Calculations on vacancy-compensated Y-doped Pca2₁ Hf₀.₅Zr₀.₅O₂, Y on 6.25% of cation sites and vacancies on 1.56% of O sites ((001) epitaxial film, 0% biaxial strain, alloy modeled by one Hf₁₅Zr₁₅Y₂O₆₃ SQS) with r²SCAN (remark: not checked against measurements) yield an orientationally averaged static dielectric constant, clamped cell of 23.6, a static relative permittivity ε_r along the film normal at constant strain of 25.3, an ε_∞ (mean) of 4.79, a long-axis (a) static dielectric constant, strain-clamped of 20.3, an ε_22(0), electronic plus ionic, at fixed strain of 25.0 and a static dielectric tensor component ε_33 at fixed strain, with 3 along the polar axis c of 25.3.

With PBEsol, we obtain for the monoclinic P21/c phase of ZrO₂ with 6.25% substitutional Mo on the cation sublattice, compensated by vacancies on 3.12% of the same sublattice (cell and ions relaxed to zero stress, single Zr₂₉Mo₂O₆₄ SQS cell) (remark: not checked against measurements) an ε_∞ (mean) of 5.50.

With LAK on r²SCAN geometries, we obtain for an In atom (neighbours O at 2.07, 2.08, 2.10 and 2.26 Å; nearest metal Zn at 2.98 Å; 2.16 Å from the defect) at an O vacancy (charge +1; the missing O was bonded to 3 In; nearest metals In at 1.9 Å, In at 2.2 Å, In at 2.9 Å, Zn at 3.1 Å and Zn at 3.2 Å) in amorphous indium zinc oxide with an atomic In:Zn ratio of 1:5 (remark: a learned potential made the glass; it may ionize in a larger cell; this form is never the stable one in HSE06) a N_s↑ − N_s↓ in the atom's PAW sphere of 0.034 electrons, an on-site p spin magnetisation within the PAW radius of 0.042 electrons and a d spin density integrated over the atom's PAW sphere of 0.011 electrons.

With ωB97M-V//ωB97X-D3(BJ), we obtain for the O-loss channel forming CoH⁻ in DEA to gaseous Co(O)H (remark: not checked against measurements; unsure, as CCSD(T) disagrees; a ground state's spin is unsure) a reaction threshold energy from thermochemistry at 0 K of 3.15 eV.

Calculations on one H2 molecule on free-standing monolayer h-BN with a ten-atom hole (two fused rings) whose 8 rim atoms each carry one H (the relaxed defect's two sides differ, and one is called the upper, in its physisorption well on the upper side) with HSE06-D3(BJ) on r²SCAN+rVV10 geometries yield a theoretical E_gap(Γ) for a sheet supercell of 94 atoms of 5.60 eV.

With HSE06 on r²SCAN geometries, we obtain for a Zn atom (bonded to 5 O; 2.51 Å from the defect) at interstitial H (charge -1; as a hydroxyl; nearest metals Zn at 2.5 Å, Ga at 2.5 Å, Ga at 2.6 Å, Ga at 2.8 Å and Ga at 3.2 Å) in a-InGaZnO (In:Ga:Zn = 2:3:1) (remark: such values missed their lab check; a learned potential made the glass; metals trap two of the electrons, and in HSE06 such forms are almost never as stable as charge +1) a ⁶⁷Zn quadrupolar coupling constant C_Q of 5.3 MHz.

With r²SCAN with semicore states, we obtain for an In atom (bonded to 6 O at 2.14 to 2.31 Å) in amorphous indium zinc oxide with an atomic In:Zn ratio of 1:3 (pristine, quenched model 4) (remark: such values missed their lab check, which had only other elements; a learned potential made the glass) a ¹¹⁵In C_Q of -155 MHz.

With r²SCAN+rVV10, we obtain for Rh self-diffusion along the coincidence interface of Rh(111) with two sheets of graphene (13:16 interface supercell, layers twisted by 13.9°, graphene lattice strained -1.6% and -1.6%) (remark: the same calculation in r2SCAN missed its lab check; an idealized interface) a formation energy of a Rh vacancy, E_f^vac of 1.37 eV and a rhodium self-interstitial formation energy of 1.19 eV.

With PBE0-D3(BJ)//ωB97X-D3(BJ), we obtain for the gas-phase protolysis Rh(CH2CHCH2)3 + (CH3)2NNH2 → Rh(CH3N(CH3)NH)(CH2CHCH2)2 + CH3CHCH2 (remark: the same calculation in ωB97M-V missed its lab check on transition metals' reaction enthalpies) a ΔH of reaction at 298 K of 19.2 kJ/mol.

Calculations on zinc blende GaN co-doped with 4.17% Mg and 4.17% Zr on the cation sites (cell and ions relaxed to zero stress, single Ga₄₄Mg₂Zr₂N₄₈ SQS cell) with LDA (remark: not checked against measurements) yield a total energy relative to the wurtzite structure of 25.2 meV per formula unit.

Calculations on a Ta atom (bonded to 5 F, and to Si of the surface) of intact adsorbed TaF5 on adsorbate-free Si(100) with buckled Si-Si dimers in a p(2×2) arrangement (adsorbate coverage of 0.85 per nm²) with r²SCAN ΔSCF on r²SCAN+rVV10 geometries (remark: not checked against measurements; partly dissociated, with a bond stretched by over 18%; less sure for a transition metal in a compound) yield an initial-state contribution to the tantalum 4f7/2 chemical shift from tantalum with 5 bonded fluorine neighbours in TaF₅ vapour of -0.50 eV.

Calculations on the reaction Ru(C6H6)(chd)* → Ru(cyclo[CCHCHCHCHCH])(chd)* + H* on Al-terminated RuAl(100) (chd: 1,3-cyclohexadiene) with rev-vdW-DF2 (remark: the barrier may be too low, as DFT didn't follow the whole path) yield a C-H bond length in the transition state (breaking bond) of 1.52 angstrom, a magnitude of the TS imaginary frequency with the slab atoms held fixed of 731 cm-1, a Bader charge on the adsorbate in the transition state (net) of -1.55 e and a ZPE difference between transition state and initial state of -0.20 eV.

With RPBE//r²SCAN+rVV10, we obtain for the etch step (*O)2SiF2 + CHF3(g) → (*O)SiF3 + *OCHF2 (CHF3 breaking the Si-O back bond) on (0001) face of alpha-quartz SiO₂ bearing 9.7 geminal silanols per square nanometer (computational cell spanning 1.44 nm² in the surface plane) (remark: r2SCAN+rVV10 missed its lab check on barriers) an E_a (from the adsorbed state) of 3.76 eV, a TS energy relative to isolated reactants of 3.78 eV and a back-reaction barrier of 0.94 eV.

Calculations on a pseudomorphic Ti film on Mg(0001) (2-ML overlayer) with r²SCAN+rVV10 yield a work function of 3.97 eV, a minimum interatomic distance between the first monolayer and substrate Mg of 3.09 angstrom, a surface-layer spin moment per atom, magnitude, from Hirshfeld analysis of 1.52 Bohr magnetons and a surface-layer d-band centre with respect to the Fermi level of 1.14 eV.

Calculations on the Rh + Pt system (two neutral atoms in free space) (lowest-energy state found, with respect to the isolated atoms) with scalar-relativistic CCSD(T) (remark: not checked against measurements) yield a potential energy of interaction with the atoms 0.4 Å apart of 7901.9 eV and a potential energy of interaction with the atoms 1 Å apart of 254.6 eV.

Calculations on a free-standing (100) film of 6 cation layers cut from rutile (P42/mnm) TiO2 (2×2 cell, with 1 × (O replaced by 2 F) on each face per 54 Å² cell) with r²SCAN+rVV10 (remark: not checked against measurements) yield a mean Bader charge of the cations in cation layer 1 from the higher-vacuum-level face of 2.30 e, a mean Bader charge of the cations in cation layer 2 from the higher-vacuum-level face of 2.35 e, a mean Bader charge of the cations in cation layer 3 from the higher-vacuum-level face of 2.36 e, a mean Bader charge of the cations in cation layer 4 from the higher-vacuum-level face of 2.36 e, a mean Bader charge of the cations in cation layer 5 from the higher-vacuum-level face of 2.35 e and a mean Bader charge of the cations in cation layer 6 from the higher-vacuum-level face of 2.30 e.